Simulation summary

At the ωB97M-V/SMD//B3LYP-D4 with no outer waters level, the water-solvated [Mn(C2H3O2)2(H2O)3] complex (distorted octahedral, sextet, ligand bound by 3 carboxyl O; ligand, in any protonation state: acetate) shows a lowest Wiberg bond order from Mn to the ligand's carboxyl O of 0.15, a highest Wiberg bond order from Mn to the ligand's carboxyl O of 0.21, a lowest Wiberg bond order from Mn to water of 0.14 and a highest Wiberg bond order from Mn to water of 0.15.